First-principles data

At the HISS level, LaCu2Si (R-3m) (on the lattice of LaNi2Si) shows a lowest zone-center optical phonon frequency (negative if imaginary) of 132.4 cm-1.

According to PBEsol, cubic Pt₃Al (-0.75% uniaxial strain along [111]) has a lowest zone-center optical phonon frequency (negative if imaginary) of 102.4 cm-1.

According to PET-OMat-S (machine-learned potential), cubic Rh₃Ir (#221) (-3% uniaxial strain along [001]) has a lowest zone-center optical phonon frequency (negative if imaginary) of 138.1 cm-1.

At the MACE-MPA-0+D3(BJ) (machine-learned potential) level, triclinic GaCl₂I (#2) (at 0.5 GPa) shows a lowest zone-center optical phonon frequency (negative if imaginary) of 36.98 cm-1.

At the SevenNet-l3i5 (machine-learned potential) level, cubic NbCoNiAl (#216) (at 1.5 GPa) shows a lowest zone-center optical phonon frequency (negative if imaginary) of -38.45 cm-1.

According to PET-OMat-S (machine-learned potential), Ga5AlN2Sb4 (P3m1) has a lowest zone-center optical phonon frequency (negative if imaginary) of -47.08 cm-1.

According to AM05, NaNbO3 (P4mm) (remark: doubtful) has a lowest zone-center optical phonon frequency (negative if imaginary) of -56.02 cm-1.

According to PBEsol, Fr2PIBr4 (I4mm) has a lowest zone-center optical phonon frequency (negative if imaginary) of 27.46 cm-1, a direction-averaged optical dielectric constant of 3.833, a directionally averaged long-wavelength refractive index of 1.958 and a birefringence Δn (n_e − n_o) of -0.152.

At the r2SCAN level, rock-salt SrO (#225) (+1.2% biaxial strain in the (110) plane) shows a lowest zone-center optical phonon frequency (negative if imaginary) of 191.0 cm-1.

According to r2SCAN, SnHg4Se4Te (I-4m2) has a lowest zone-center optical phonon frequency (negative if imaginary) of -30.24 cm-1.

According to PET-OMAD-S (machine-learned potential), orthorhombic In₂GaSb₃ (#44) has a lowest zone-center optical phonon frequency (negative if imaginary) of 43.54 cm-1, a mean κ_lat (T = 300 K) of 9.348 W/m·K and a κ_l,avg (300 K, no isotope scattering) of 9.401 W/m·K.

According to HSE06, SnSi3 (Pmmn) has a lowest zone-center optical phonon frequency (negative if imaginary) of 76.18 cm-1.